Simulation summary

According to PBEsol, an antimony substitutional on tellurium (next to 1 Nb and 2 W) in a sheet of niobium tungsten telluride (NbWTe4) (under +3% of biaxial strain in its plane, 1 in 24) has an electron work function of 5.06 eV. At the PBEsol level, the (11-20) surface of magnesium nickel oxide (MgNiO2) [R-3m, no. 166] (6.0 Å film) shows an electron work function of 4.08 eV. In experiments on Mo2N (phase not stated), the work function is 5.33 eV. At the PBE level, the (11-20) surface of molybdenum nitride (Mo2N) [R-3m, no. 166] (5.8 Å film) shows an electron work function of 4.05 eV. At the PBE+D3(BJ) level, a two-dimensional structure of CdI2-type PtSe2 (4 layers) shows an electron work function of 4.75 eV. According to PBE, the (100) surface of WMoIn2As2 [C2/m] (4.7 Å film) has an electron work function of 4.04 eV. In the lab, Zr (P63/mmc) shows a work function of 4.13 eV (compact iodide-process wire after prolonged annealing, thermionic emission). At the RPBE level, an α-Zr(10-10) slab [P63/mmc, no. 194] (8.3 Å film) shows an electron work function of 4.27 eV. At the LDA level, a two-dimensional structure of titanium aluminum iodide (Ti5AlI2) [I4/mmm, no. 139] (1 layer) shows an electron work function of 3.91 eV. According to PBE, the (010) surface of In2Sn intermetallic [C2/m, no. 12] (5.0 Å film) has an electron work function of 4.08 eV. At the r2SCAN+rVV10 level, the (100) surface of AgCuAl intermetallic [Imm2, no. 44] (4.5 Å film) shows an electron work function of 4.36 eV. Measurements on Au (Fm-3m) find a work function of 5.31 eV (photoelectric). According to PBE, a hcp Au(0001) slab [P63/mmc, no. 194] (12.2 Å film) (remark: doubtful: the k-mesh, or the interpolation on it, may be too coarse) has an electron work function of 5.35 eV. According to PBEsol, Nb substituting for Ta in a sheet of TaS2 (25% Nb) (remark: doubtful) has an electron work function of 5.24 eV. According to LDA, a two-dimensional structure of molybdenum tin telluride (Mo3SnTe8) [Pm, no. 6] (1 layer) (remark: doubtful) has an electron work function of 4.77 eV. At the PBE level, a slab cut parallel to the (010) plane of PtZnGa8 intermetallic (about 12 Å thick (on the ordered crystal's own axes), with Ge for the outermost Ga) shows an electron work function of 4.64 eV. As measured, the (111) surface of Mo (Im-3m) has a work function of 4.55 eV (bcc, single crystal, (111) face). According to PBE, a Mo(111) slab [Im-3m, no. 229] (5.4 Å film) has an electron work function of 4.00 eV. At the PBEsol level, the (010) surface of Hf3TiN2 [Amm2] (11.2 Å film) shows an electron work function of 3.64 eV. According to PBE, the (100) surface of MoFeAl [I4mm] (7.1 Å film) (remark: doubtful) has an electron work function of 3.55 eV. At the PBE level, the (110) surface of SrAg2 intermetallic [Imma, no. 74] (8.0 Å film) shows an electron work function of 2.63 eV. At the PBEsol level, a MoGeSi(110) slab [I4mm, no. 107] (9.2 Å film) shows an electron work function of 4.32 eV. At the PBEsol level, an ordered Ba0.5Ca0.5(110) slab [Pm-3m, no. 221] (9.8 Å film) shows an electron work function of 2.55 eV. According to LDA, a two-dimensional structure of VAsBr [P3m1, no. 156] (1 layer) (remark: doubtful) has an electron work function of 4.63 eV. At the PBE level, Cl substituting for Se in a sheet of In2SeS (1 in 9) (remark: doubtful) shows an electron work function of 3.98 eV. At the PBEsol level, a Hf4C3N(11-20) slab [R-3m, no. 166] (6.5 Å film) shows an electron work function of 3.35 eV. At the PBEsol level, the (010) surface of NiCu5 intermetallic [C2/m, no. 12] (15.1 Å film) shows an electron work function of 4.51 eV. At the PBE level, a cubic ScN(110) slab (11.2 Å film) shows an electron work function of 3.18 eV.